Compound; Symmetry; Theory; Result
NaHfReH6; F-43m; r2SCAN+rVV10; atomic volume 8.4 Å³/atom
Hf2Ni; I4/mcm; r2SCAN, from the Fermi surface; mean intraband plasma frequency 2.02 eV